Simulation summary

With DFT-PBE, we obtain for TiAlGa2O6 in R3, #146 (remark: doubtful: it includes the strain energy of another functional's geometry) a ΔE_mix vs. R3 TiAl3O6 and R3 TiGa3O6 of 6.037 meV/atom.

Calculations on TiAl2GaO6 in R3 with DFT-r2SCAN (remark: doubtful: it includes the strain energy of another functional's geometry) yield a ΔE_mix vs. R3 TiAl3O6 and R3 TiGa3O6 of 7.535 meV/atom.